ωB97M-V with measured sublimation enthalpies run on reaction MoF₅(g) + 5/2 CH₃CH(CH₃)OH(g) → Mo(s) + 5/2 CH₃C(CH₃)O(g) + 5 HF(g) (remark: this method missed its lab check) finished: heat of reaction at 298 K (ΔH) = 0.91 eV
B2GP-PLYP-D3(BJ)//ωB97X-D3(BJ) run on gaseous PdCp(NH2), name: amido(cyclopentadienyl)palladium finished: E_el(S = 1) − E_el(S = 0) = 0.30 eV
r²SCAN run on low-density amorphous InGaZnO₄ (4.75 g/cm³), Ga atom (neighbours O at 1.81, 1.84 and 1.92 Å; H at 1.63 Å; nearest metal Zn at 2.95 Å; 1.63 Å from the defect) at an O vacancy holding one H (charge +1; as H on metal; the missing O was bonded to 2 Ga and 1 Zn; nearest metals Zn at 2.0 Å, Ga at 2.5 Å, Ga at 3.3 Å, In at 3.6 Å and In at 3.7 Å) (remark: not checked against measurements; a learned potential made the glass; includes a lasting rearrangement of the glass; without the cell's charged background, about 0.2 eV higher per unit of positive charge; with the core hole its sign may differ) finished: initial-state gallium 1s core-electron binding energy minus its mean value in the film without defects = 0.68 eV, defect-induced initial-state shift in the Ga 1s binding energy of the same atom = 0.42 eV
DD-PBE0 on HSE06 geometries run on alpha-quartz silica, N–Cu complex (N_O–Cuᵢ), charge +2, spin 1, about C1 symmetry, nucleus: Cu with 1 N at 1.85 Å and 2 O at 1.91 to 2.21 Å, part of the defect, 1.85 Å from the atom with the most spin (remark: not checked against measurements) finished: ⁶³Cu NQCC (eQV_zz/h) = -63.6 MHz
transition-state theory on RPBE with rev-vdW-DF2's prefactor run on single Ni adatom on clean tetragonal W₂N(001) (β-Mo₂N structure) (remark: the same calculation in r2SCAN+rVV10 missed its lab check on barriers; the adatom is metastable, as it's lower once it enters or rearranges the surface; the surface is metastable, as it has a lower form) finished: hopping rate per path in the second easiest direction at 25 °C = 9.7e-07 s⁻¹, hopping rate per path in the second easiest direction at 100 °C = 0.0046 s⁻¹, hopping rate per path in the second easiest direction at 250 °C = 70 s⁻¹, hopping rate per path in the second easiest direction at 400 °C = 15000 s⁻¹
PBEsol + Landauer transport run on the fcc Ir(111) / 6.9 O atoms per nm² / fcc Ir(111) junction, listed from the bottom up, close-packed rows parallel, the two leads aligned (remark: the same calculation in r2SCAN missed its lab check on sharp joins of pure metals; an idealized interface) finished: resistance–area product (RA) = 0.336 fΩ m², electron reflection coefficient R (mean) = 38.9 %, Landauer conductance per unit area = 1.158 ×10¹⁵ S/m²
rev-vdW-DF2 run on reaction Co(Me-amd)* → Co(CH3NC(CH3)NCH2)* + H* on Co(0001), Me-amd: N,N'-dimethylacetamidinate (remark: this method missed its lab check) finished: barrier height from the adsorbed reactant to the transition state = 0.58 eV
r²SCAN+rVV10 run on hydroxylated m-ZrO₂(1̄11) at a bridging OH coverage of 4.5 nm⁻², C atom (in C5H6OZr; bonded to H, 2 C and Zr; one of 5 alike) of the adsorbed product of the step (O)2Zr(C5H5)(NMe2)* + H2O → (O)2Zr(C5H5)(OH)* + HNMe2 (earlier: ZrCp(NMe2)3 binds at O-H and loses NMe2 as HNMe2, then the grafted group loses NMe2 as HNMe2 to another O-H), coverage 0.75 per nm² (remark: the product may have lower forms) finished: r(C-H) = 1.08 Å, d_min(C–C) = 1.41 Å, longest C–C bond length = 1.42 Å, r(C-Zr) = 2.59 Å, vertical position with respect to the top non-H surface atom prior to adsorption = 2.8 Å
r²SCAN run on Σ11 (332)[1-10] symmetric tilt grain boundary in rock-salt TiN finished: maximum interstitial hole radius (hole center to nearest nucleus) = 2.11 Å
DD-PBE0 on HSE06 geometries run on bixbyite indium oxide (No. 206), Ti–O complex (Ti_In–Oᵢ), charge 0, spin 1/2, on the In site with 6 O at a mean 2.19 Å, about C1 symmetry, nucleus: In with 6 O at 2.12 to 2.20 Å, 3.76 Å from the atom with the most spin (remark: this charge is never the stable one) finished: quadrupolar coupling constant C_Q of ¹¹⁵In = 125 MHz, atomic spin population (Voronoi partitioning) = 0.000 electrons
r²SCAN+rVV10 run on short-circuited SrRuO₃/BaTiO₃/SrRuO₃ (001) capacitor with a tetragonal P4mm film and RuO₂-terminated electrodes, 25 cation planes thick, ending in BaO, cubic perovskite SrRuO3 strained to fit the film, abrupt single-domain model, planes counted from the interface that the polarization points away from (remark: not checked against measurements) finished: cation ⟨q_Bader⟩ in cation layer 7 = 1.56 e, cation ⟨q_Bader⟩ in cation layer 8 = 2.30 e, cation ⟨q_Bader⟩ in cation layer 9 = 1.56 e, cation ⟨q_Bader⟩ in cation layer 10 = 2.30 e, cation ⟨q_Bader⟩ in cation layer 11 = 1.56 e, cation ⟨q_Bader⟩ in cation layer 12 = 2.30 e
ωB97M-V//ωB97X-D3(BJ) run on the gas-phase dissociative electron attachment e⁻ + Mo(dmae)2 → Mo(dmae)⁻ (rearranged) + dmae, dmae: 2-dimethylaminoethoxo (remark: not checked against measurements; a ground state's spin is unsure) finished: thermodynamic threshold (T = 0 K) = 4.65 eV
r²SCAN run on Be (P63/mmc), (11-20) surface, 15.8 Å slab, relaxed in the 1×1 cell, cut between atomic planes 1.13 Å apart, for the Be atom 2.17 Å below the outermost atom finished: outward relaxation relative to the bulk-terminated position = 0.01 Å, in-plane displacement from the bulk position = 0.00 Å, nearest-neighbor Be-Be distance = 2.166 Å
r²SCAN run on amorphous In-Ga-Zn oxide (In:Ga:Zn = 2:1:2), Ga atom (bonded to 4 O; 3.71 Å from the defect) at an O vacancy (charge 0; the missing O was bonded to 3 In; nearest metals In at 1.8 Å, In at 1.9 Å, In at 2.5 Å, In at 3.2 Å and Zn at 3.5 Å) (remark: not checked against measurements; a learned potential made the glass; with the core hole its sign may differ) finished: initial-state gallium 1s core-electron binding energy minus its mean value in the film without defects = 0.12 eV, defect-induced initial-state shift in the Ga 1s binding energy of the same atom = 0.00 eV
CCSD(T)//ωB97X-D3(BJ) run on gas-phase reaction e + SbHCl → SbCl + H⁺ + 2e (remark: not checked against measurements) finished: thermodynamic threshold (T = 0 K) = 16.08 eV
ωB97X-D3(BJ) run on HfCl₄ + SiH₂Cl₂ → HfHCl₃ + SiHCl₃ ligand-exchange transition state in the gas phase, singlet path, step 2 of 2 finished: Hf-Cl bond length (bond that breaks during the reaction) = 2.92 Å, Mayer bond order for the hafnium–chlorine bond that undergoes cleavage in the reaction = 0.19, Si-H bond length (bond that breaks during the reaction) = 3.24 Å, Mayer bond order for the silicon–hydrogen bond that undergoes cleavage in the reaction = 0.00, r_Hf–H (bond formed during the reaction) = 1.84 Å, MBO(Hf–H) for the bond formed during the reaction = 0.97
HSE06 run on sinoite (disilicon dinitride oxide), interstitial Ti atom, in the lowest form on its migration path (remark: a rival form or path lies close; not checked against measurements) finished: relaxation volume at charge +2, Fermi level at the top of the valence band = -5.3 Å^3, relaxation volume in charge state +2 with the Fermi level at the conduction band minimum = 13.2 Å^3
r²SCAN+rVV10 run on (101̄0) slab in vacuum with 6 cation layers cleaved from bulk wurtzite ZnO (space group P6_3mc), 2×1 cell, with 3 H2O taken up on each face per 34 Å² cell (remark: not checked against measurements) finished: average cation Bader charge in cation layer 1 from the surface (averaged over both surfaces) = 1.28 e, average cation Bader charge in cation layer 2 from the surface (averaged over both surfaces) = 1.27 e, average cation Bader charge in cation layer 3 from the surface (averaged over both surfaces) = 1.27 e
r²SCAN-D4/SMD//B3LYP-D4 run on aqueous cleavage of the Si-O bond of Si(CH3)(OCH3)(CH2OC(O)(C(CH3)(=CH2)))-OCH3 by OH⁻, 3 further explicit waters, etchant at 1 mol/L, associative path (remark: this method missed its lab check; the change with temperature is unreliable) finished: log10 of the pseudo-first-order Eyring rate constant per bond in s⁻¹ at 80 °C and 1 mol/L etchant = 3.2
r²SCAN+rVV10 run on H-covered AlN(0001) surface, reaction GaCl3(g) + H* → GaCl2* + HCl(g) (exchange with a surface group; the molecule's Cl atom bonds to the surface group's H atom, and the rest of the molecule stays on the surface) at a surface Al atom, H on three top atoms in four, 1.00 nm² cell finished: difference in zero-point energy between the transition state and the adsorbed state = -0.09 eV, zero-point correction to E_TS, with the separated reactants as the zero of energy = -0.05 eV, zero-point correction to E_ads before reaction = 0.04 eV
r²SCAN run on HfZrO₄ (HZO) (No. 65), C at the Zr position finished: number of unpaired electrons in the +4 charge state = 0.0, number of unpaired electrons in the +1 charge state = 1, number of unpaired electrons in the 0 charge state = 0.0, number of unpaired electrons in the -2 charge state = 0.0
PBEsol run on layered hexagonal (held flat) Al0.83Sc0.17N with Gd on 4.17% of the cation sites, stress-free, one quasi-random Al38Sc8Gd2N48 cell (remark: the same calculation in HSE06 missed its lab check; 4f levels left out) finished: computed bandgap (counting any defect levels) = 2.01 eV
LDA run on (Zn, Ta) co-doped layered hexagonal AlN with 4.17% Zn and 2.08% Ta on the cation sites, layers held flat, stress-free, one quasi-random Al45Zn2TaN48 cell (remark: not checked against measurements) finished: energy relative to the wurtzite phase = 173.4 meV per formula unit
r²SCAN+rVV10 run on clean C54-TiSi₂(001), surface Ti atom (bonded to 7 Si, and to O of the adsorbate; 0.1 Å above the adsorbate-free surface's top heavy atom; one of 2 alike) beside intact adsorbed RuO4, coverage 0.64 per nm² (remark: the thin slab distorts; the surface is metastable, as it has a lower form; partly dissociated, with a bond stretched by over 18%; at best metastable, as a reacted form is lower; a bond of the surface opens) finished: smallest bonded Ti–Si distance = 2.60 Å, max. Ti-Si bond distance = 2.95 Å, Ti–O(ads) bond length = 1.77 Å
r²SCAN + a Boltzmann size-effect model run on CaCu₅ (No. 191), (0001) top surface, current in that plane and perpendicular to [11-20], single crystal with fully diffuse surfaces (remark: not checked against measurements; its bulk resistivity comes from a calculation that missed its lab check) finished: 295 K resistivity of a square nanowire, 5 nm × 5 nm cross-section = 31.0 uOhm cm, 295 K resistivity of a square nanowire, 10 nm × 10 nm cross-section = 19.4 uOhm cm, 295 K resistivity of a square nanowire, 20 nm × 20 nm cross-section = 13.2 uOhm cm
RPBE on r²SCAN geometries run on Si(100)-(2×1), with one Cl on each dimer atom, recoil ejection of Cl from the surface, kick along the outward normal to the Cl atom, which has 1 Cl-Si bond to the surface and is outermost, 1.18 nm² cell at 0 K (remark: the same calculation in r2SCAN missed its lab check on differences between elements' cohesive energies) finished: energy to remove a neutral Cl atom to infinity without relaxation = 3.78 eV
B2GP-PLYP-D3(BJ)//ωB97X-D3(BJ) run on gas-phase dissociative electron attachment e⁻ + TaCl4(NMe2) → TaCl4 + NMe2⁻ (remark: not checked against measurements) finished: thermodynamic threshold (T = 0 K) = 3.00 eV
r²SCAN+rVV10 run on NH₂ on fluorinated rutile TiO₂(110) (5.2 terminal F and 5.2 bridging F per nm²), coverage 0.87 per nm², intact (remark: the surface is metastable, as it has a lower form) finished: shortest adsorbate–surface N–Ti distance = 2.19 Å, shortest hydrogen bond donated by the adsorbate's N-H group, H···F distance = 1.89 Å, maximum change in N–H bond length upon adsorption = -0.007 Å
r²SCAN+rVV10 run on 4-layer stack of BN in Ab Bc Ca Ab stacking, sites lettered from the bottom, anions in capitals, in an applied vertical field D/ε0, positive upward, atoms held fixed, steps are vacuum above minus below, without the applied field's own drop (remark: not checked against measurements) finished: potential step at an applied field of 2 V/nm = 2007.3 mV
HSE06 on r²SCAN geometries run on amorphous Ga-Zn oxide (Ga:Zn = 5:1), O atom (bonded to 2 Ga and 1 Zn; 2.57 Å from the defect) at an O vacancy holding one H (charge +1; as H on metal; the missing O was bonded to 3 Ga; nearest metals Ga at 1.7 Å, Ga at 1.8 Å, Ga at 2.2 Å, Ga at 3.5 Å and Ga at 3.5 Å) (remark: such values missed their lab check; a learned potential made the glass) finished: oxygen-17 quadrupolar coupling C_Q = 4.24 MHz
r²SCAN ΔSCF on r²SCAN+rVV10 geometries run on bare α-Al2O3(0001), C atom (bonded to N and 2 C; C-N 1.36 Å, C-C 1.40 to 1.41 Å) of intact adsorbed benzotriazole, coverage 0.73 per nm² (remark: not checked against measurements) finished: core-level C 1s binding-energy shift (relative to C bonded to N and 2 C in gaseous benzotriazole, 1.38, 1.40 and 1.41 Å from its heavy neighbours) = -0.27 eV, initial-state part of the C 1s shift (relative to C bonded to N and 2 C in gaseous benzotriazole, 1.38, 1.40 and 1.41 Å from its heavy neighbours) = 0.52 eV, final-state (screening) part of the C 1s shift (relative to C bonded to N and 2 C in gaseous benzotriazole, 1.38, 1.40 and 1.41 Å from its heavy neighbours) = -0.79 eV
CCSD(T)//PBE0-D3(BJ) run on gas-phase reaction Si(OiPr)4 → SiH(OiPr)3 + Me2CO (remark: not checked against measurements) finished: reaction enthalpy at 298 K = 179.4 kJ/mol